First-principles data

formation of Ni(CH2CHCH2)* and CH2CHCH2* from Ni(CH2CHCH2)2* on the Ni/Si-terminated (111) facet of NiSi already carrying 2.6 Si adatoms per nm², surface cell area 1.16 nm²; r2SCAN+rVV10//rev-vdW-DF2 (remark: the same calculation in rev-vdW-DF2 missed its lab check on clean surfaces' barriers); transition-state energy relative to the adsorbed reactant 0.46 eV; transition-state energy referenced to the vapor-phase reactant -1.51 eV; ΔETS relative to the clean surface (gas-phase reference for both) 1.41 eV
hydroxylated hexagonal La2O3(0001), with 10.0 OH per nm², surface O atom (bonded to 2 La, and to Zr of the adsorbate; 0.1 Å below the adsorbate-free surface's top heavy atom; one of 2 alike) beside the adsorbed product of the step O-H* + O-Zr(NMe2)3* → (O)2Zr(NMe2)2* + HNMe2 (earlier: Zr(NMe2)4 binds at O-H and loses NMe2 as HNMe2), coverage 0.83 per nm²; PBEsol ΔSCF on r2SCAN+rVV10 geometries (remark: its lab check passed, but had no case like this; one of several forms of this termination; the surface is metastable, as it has a lower form; the product may have lower forms; a little less sure, as it converged slowly); BE(O 1s) relative to E_vac of the surface prior to adsorption (single-line experimental calibration) 532.63 eV
a shorted capacitor of tetragonal (P4mm) KNbO3 (001) between SrO-ended SrMoO3(001) electrodes, 17 cation planes thick, ending in NbO2, cubic perovskite SrMoO3 strained to fit the film, started as one domain, polarity named as it started, planes counted from the interface that the polarization points away from; r2SCAN+rVV10 (remark: not checked against measurements; the film split into two opposed domains, so its polarization and field are only means); electronic density of states D(EF) in cation layer 1 0.38 per eV per cation; electronic density of states D(EF) in cation layer 2 0.0035 per eV per cation; electronic density of states D(EF) in cation layer 3 0.22 per eV per cation; electronic density of states D(EF) in cation layer 4 0.0032 per eV per cation; electronic density of states D(EF) in cation layer 5 0.25 per eV per cation; electronic density of states D(EF) in cation layer 6 0.0043 per eV per cation
monoclinic ZrO2 (space group P21/c), Tc on Zr's site, charge +2, spin 1/2, about C1 symmetry, nucleus: O with 1 Tc at 2.15 Å, 3 Zr at 2.18 to 2.31 Å and 2 O at 2.38 to 2.44 Å, 2.15 Å from the atom with the most spin; hybrid DFT (HSE06); isotropic ¹⁷O hyperfine constant A_iso 2.52 MHz; ¹⁷O anisotropic HFCC A_aniso (A∥ = A_iso + 2A_aniso) 3.16 MHz; nuclear quadrupole coupling constant of ¹⁷O -4.11 MHz; EFG asymmetry (Vxx − Vyy)/Vzz 0.25; Voronoi atomic spin population ρ -0.007 electrons; PAW-sphere p spin population of the atom -0.012 electrons
Al-decorated O vacancy (2 adjacent Hf replaced with 2 Al) in the vicinity of the a-HfO2-on-a-In2O3 interface, within non-crystalline HfO2, 2.0 Å from interface no. 1; TASK (remark: one site in one model; shallow levels aren't counted; the defect moves or rebonds away from this site; a nearby site is lower; a lower state of another sort isn't counted; includes a wider rearrangement of the stack); stable charge state q at EF = EV (amorphous In2O3) 2 e; equilibrium defect charge in the n-type limit, EF = EC of amorphous In2O3 0.00 e
amorphous-phase TeO2, reaction Te-O + H2O → Te-OH + H-O of one molecule with one Te-O bond, product of attack on a representative 2.13 Å Te–O bond, attacked Te initially coordinated by 4 O, leaving O by 2 Te at 132° to that bond; r2SCAN+rVV10 (remark: a learned potential made the glass; other bonds change too); d(Te–O) between the attacked and leaving atoms 3.00 Å; Te(attacked)–O(molecule) distance 2.05 Å; internuclear distance r from the transferred H to the O of the attacking molecule 3.49 Å; O(leaving)–H(transferred) distance 1.03 Å
the reaction RuF2* → RuF* + F* on Al/Ru-terminated RuAl(110); harmonic transition-state theory on RPBE//rev-vdW-DF2; log10 of the rate constant of the forward reaction in s⁻¹ at 200 °C 7.6; log10 of the rate constant of the forward reaction in s⁻¹ at 300 °C 8.6; log10 of the rate constant of the forward reaction in s⁻¹ at 400 °C 9.4; log10(k_rev/s⁻¹) at 300 °C, per site at unit coverages 5.1
the reaction PtO(CH2CHCH2)* → Pt(CH2CHCH2)* + O* on Pt(111); RPBE//rev-vdW-DF2; transition-state energy relative to the adsorbed reactant 0.02 eV
the reactant complex of the gas-phase oxidative addition CuCp + HCl → CuHCpCl, singlet; PBE0-D3(BJ)//ωB97X-D3(BJ) (remark: not checked against measurements); enthalpy relative to the separated reactants at 298 K -69.1 kJ/mol
a-InGaZnO (In:Ga:Zn = 3:1:1), O atom (bonded to 2 In and 2 Zn at 1.89 to 2.19 Å), pristine structure from quench run 7; HSE06 on r2SCAN geometries (remark: such values missed their lab check; a learned potential made the glass); ¹⁷O quadrupole coupling C_Q (eQV_zz/h) -1.60 MHz
oxygen interstitial defect in a-In-Zn-O, In/Zn = 1/3, at a site where it rests at charge 0 as a peroxide ion, with O bonded to Zn at 2.01 Å, Zn at 2.09 Å, In at 2.21 Å, and O bonded to Zn at 1.97 Å, In at 2.15 Å; hybrid DFT (HSE06) (remark: a learned potential made the glass; not checked against measurements, and a related check on crystals missed; the RPA puts such levels lower in energy; one site in one model); Ec − ε(2-/0) 0.45 eV
AlN, complex formed by substitutional Ca on the Al site and a H interstitial defect, charge -1, spin 1/2, about Cs symmetry, nucleus: N with 3 Al at 1.82 to 1.85 Å and 1 Ca at 2.21 Å, 2.13 Å from the atom with the most spin, mean of 2 alike; r2SCAN on HSE06 geometries (remark: this charge is never the stable one; in a test radical the isotropic part was over 25% off the all-electron value); a_iso(¹⁴N) 19.9 MHz; ¹⁴N dipolar HFCC A_dip (A∥ = A_iso + 2A_dip) 6.38 MHz
Nb2N (space group P-31m), In migration by the vacancy mechanism, on Nb's site, paired with a vacancy of Nb; RPBE on r2SCAN geometries (remark: not checked against measurements; activation energies built on it missed their lab check); migration barrier within the (001) plane 3.19 eV; upper limit on the migration energy for diffusion in all three dimensions 3.61 eV; E_saddle,max (solute hops) − E_min (solute–vacancy pair) 0.84 eV
decomposition of Ni(CO)4* to Ni(CO)3* + CO* on CH3-covered Al/Ni-terminated NiAl(110) at 5.3 CH3/nm², surface cell area 0.94 nm²; rev-vdW-DF2 (remark: this method missed its lab check on clean surfaces' barriers; the clean surface was searched harder than the layer; the clean surface's value is doubtful); ΔETS relative to the clean surface (gas-phase reference for both) 0.24 eV
the gas-phase insertion TiI4 + SiF2 → Ti(SiF2I)I3; ωB97X-D3(BJ); partial charge on the product's titanium atom (Hirshfeld scheme) 0.18 e; partial charge on the product's silicon atom (Hirshfeld scheme) 0.28 e
the reaction SiH4* → SiH3* + H* on Si-terminated TaSi2(10-12) precovered with 7.9 Br per nm², 1.53 nm² cell; RPBE//rev-vdW-DF2 (remark: the layer has a lower arrangement that the search missed; the surface itself rearranges; the layer rearranges into a higher form than its reference, and a lower one may exist; may include a further rebuilding of the surface; getting through the layer probably has a higher barrier); transition-state energy referenced to the vapor-phase reactant 1.85 eV